{"compound": "half-Heusler YNiSb", "system": "vacancy on the antimony sublattice, at the allowed chemical potentials that minimize its formation energy", "method": "r²SCAN with HSE06 band edges", "E_f(q = +2, EF = E_VBM) [eV]": 3.26, "E_f(q = +1, EF = E_VBM) [eV]": 2.73, "E_f(q = 0, EF = E_VBM) [eV]": 2.94}
{"compound": "CuScAs2O7", "space_group": "C2", "system": "(001) surface, ending in half a plane of O over As, from the bulk band edges", "method": "DFT-HSE06", "E_vac − E_VBM [eV]": 7.41}
{"compound": "AlN", "system": "aluminum-site germanium adjacent to aluminum-site germanium", "method": "DFT-r2SCAN", "remark": "the host may rearrange around Ge_Al–Ge_Al(-2)", "association energy (Ge_Al^{1-} + Ge_Al^{1-} → (Ge_Al-Ge_Al)^{2-}, positive if bound) [eV]": 0.07}
{"compound": "Sr6Mg7H26(51-2) slab", "space_group": "No. 12", "system": "terminated by half a layer of H, with H, H, half a layer of H and 2 H beneath", "method": "DFT-r2SCAN", "γ_surf [J m⁻²]": 0.53}
{"compound": "CrN", "space_group": "Immm", "system": "(011) surface, ending in half a plane of N over Cr, from the bulk band edges", "method": "DFT-r2SCAN", "E_vac − E_VBM [eV]": 6.00}
{"compound": "C4H6AgN3", "space_group": "No. 122", "system": "vacancy on the nitrogen sublattice, 8d site (0.02, 0.25, 0.12), in equilibrium with the host's decomposition products", "method": "r²SCAN+rVV10 with HSE06 band edges", "energy of defect formation with the Fermi level at the gap centre [eV]": 4.17}
{"compound": "WC-type NbN", "space_group": "No. 187", "system": "dilute nitrogen-site carbon", "method": "DFT-r2SCAN", "solution enthalpy at the solid solubility limit [eV]": 0.52, "ΔV on adding the solute [Å³ per solute atom]": 0.9}
{"compound": "Ge", "system": "fluorine interstitial defect adjacent to a hydrogen interstitial defect", "method": "DFT-HSE06", "total magnetic moment in charge state 0 [μ_B]": 0}
{"compound": "Ba2TeSe2", "space_group": "No. 139", "system": "selenium-site sulfur, at the allowed chemical potentials that minimize its formation energy", "method": "r²SCAN+rVV10 with HSE06 band edges", "remark": "further charges may be stable", "E_f(q = +2, EF = E_VBM) [eV]": 0.87, "E_f(q = 0, EF = E_VBM) [eV]": 0.08}
{"compound": "YSi(001) slab", "space_group": "No. 11", "system": "Y-terminated, with Si beneath", "method": "DFT-r2SCAN", "electron work function [eV]": 2.43}
{"compound": "Ti3Sn7O20", "space_group": "No. 65", "system": "titanium on the tin site, Wyckoff 2c, x = 0.5, y = 0, z = 0.5, in the chemical potential limit that most favors the defect", "method": "r²SCAN with HSE06 band edges", "E_f(q = 0, EF = E_VBM) [eV]": 0.03}
{"compound": "LaRh3B2", "space_group": "P6/mmm", "system": "(10-10) surface, ending in half a plane of LaRh over B", "method": "DFT-r2SCAN", "electron work function [eV]": 2.98}